Within r²SCAN+rVV10 on rev-vdW-DF2 geometries, an ordered monolayer of the sulfonic acid C18H38O3S (R-SO3H → RSO3* + H*, R = octadecyl, H* on a surface anion) on bare (001) surface of the monoclinic polymorph of ZrO₂ (2-molecule cell, 2.48 molecules/nm²) (remark: not checked against measurements; the surface may rebuild to a lower form; includes a rearrangement of the surface) is found to have a reaction energy per molecule relative to the uncoated surface and gas-phase molecules (negative = favorable) of -4.45 eV.
amorphous Ti36Si24O40 (melt-quenched) was studied in LDA on PBEsol geometries (remark: its elements have begun to separate, so it may depend on the cell's size; a learned potential made the glass), where its DOS at E_F equals 0.47 states/(eV atom).